Simulation summary

At the r2SCAN+rVV10 level, Tl₂CS₃ (thallium(I) trithiocarbonate) (C2/c) shows a mean on site force constant (Tl) of 28 N/m, a mean on site force constant (C) of 376 N/m and a mean on site force constant (S) of 171 N/m. At the DFT (r2SCAN) level, TaZn₂N₃ (Cmc2₁) shows a mean on site force constant (Zn) of 136 N/m, a mean on site force constant (Ta) of 604 N/m and a mean on site force constant (N) of 271 N/m. At the DFT (r2SCAN) level, Sr₄GeN₄ (P2₁/c) shows a mean on site force constant (Sr) of 112 N/m, a mean on site force constant (Ge) of 334 N/m and a mean on site force constant (N) of 147 N/m. At the DFT (r2SCAN) level, ZnGaAlO4 (Imma) shows a mean on site force constant (Zn) of 187 N/m, a mean on site force constant (Ga) of 313 N/m, a mean on site force constant (Al) of 311 N/m and a mean on site force constant (O) of 257 N/m.